Simulation summary

| Compound | Symmetry | System | Theory | Remark | top zone-centre optical mode [1/cm] |
|---|---|---|---|---|---|
| PtSnSe2S2 | - | 2D sheet, in-plane strain: +3%, biaxial | DFT-PBE | without LO-TO splitting | 310 |
| In2Ba | P4/nmm | - | DFT-r2SCAN | without LO-TO splitting | 131 |
| ordered Sc0.5In0.5N | R-3m | +1.5% [0001] uniaxial strain | DFT-PBE | without LO-TO splitting | 558 |
| ordered Ge0.2Si0.8C | P3m1 | - | GFN1-xTB (tight binding) | without LO-TO splitting | 772 |